Calculated properties

| Compound | Symmetry | System | Functional | Remark | Result |
|---|---|---|---|---|---|
| magnesium scandium aluminum oxide (Mg2ScAl3O8) | R-3m, no. 166 | - | MACE-MPA-0 (machine-learned potential) | - | V/N 10.3 A^3/atom |
| hafnium titanium nitride (HfTi5N6) | P2/m, no. 10 | (001) plane strained biaxially by -3.6%, remaining dimensions unchanged | GFN1-xTB (tight binding) | - | strain energy 41.88 meV atom⁻¹; average in-plane stress (tensile positive) -23.14 GPa |
| PbZnSSe | P3m1, no. 156 | - | HSE06@PBE | - | computed minimum direct energy gap 2.276 eV |
| bismuth oxyselenide (Bi2O2Se) | I4/mmm, no. 139 | uniaxial [001] strain of -4.5%, laterally clamped | PBEsol | - | frequency of the lowest Γ-point optical mode (negative values denote imaginary frequencies) 72.84 cm^-1 |
| NiBrI | R3m, no. 160 | -1.5% biaxial strain parallel to (0001) | PBE | - | magnetic moment per atom 0.00 μB/atom |
| hafnium tantalum silicide (HfTa2Si6) | C222, no. 21 | - | PBE | - | V/N 15.1 A^3/atom |
| Rh-Co compound RhCo | P3m1, no. 156 | P3m1-type order, 38% pairs of dissimilar atoms | PW91 | doubtful: it includes the strain energy of another functional's geometry | configurational energy (P63/mmc ordering taken as zero) -1.779 meV atom⁻¹ |
| Cd-Zn compound CdZn9 | Amm2, no. 38 | +1.5% biaxial strain parallel to (001) | PBEsol | - | average in-plane stress (tensile positive) 1.522 GPa |
| calcium scandium niobium oxide (Ca2ScNbO6) | P4/mmm, no. 123 | - | BLYP | - | harmonic average of the effective mass of holes over crystal directions 1.504 mₑ |
| open-framework silicon (Si24) | - | - | spline MEAM (force field) | - | frequency of the lowest Γ-point optical mode (negative values denote imaginary frequencies) 65.01 cm^-1 |
| gallium aluminum phosphide (GaAlP2) | P3m1, no. 156 | -1.2% biaxial strain parallel to (11-20) | GFN1-xTB (tight binding) | - | strain energy 2.787 meV atom⁻¹; average in-plane stress (tensile positive) -1.709 GPa |
| tungsten molybdenum oxide (WMoO6) | Pmma, no. 51 | Pmma-type order, 33% pairs of dissimilar atoms | PBEsol | - | mass density 5.594 g/cm^3; avg. NN distance rNN 1.821 Å; a 7.497 Å; unit-cell edge length b 3.769 Å; c lattice constant 7.896 Å |